α-quartz SiO2(0001) with 9.7 geminal silanols per nm², after adsorbing 1.4 HCl per nm², 1.44 nm² cell / r2SCAN+rVV10 / Bader charge state (average net charge) of newly added H attached to 1 Cl 0.42 e / mean length of the H-Cl bonds formed by added H with Cl coordination number 1 1.333 Å